Simulation summary

triclinic GeTa2Te6 (P-1, #2) (spin-paired calculation) was studied in r2SCAN+rVV10, where its crystal density equals 7.77 g cm⁻³, its atomisation energy per atom equals 4.28 eV/atom and its density of states at the Fermi level equals 0.063 per eV per atom.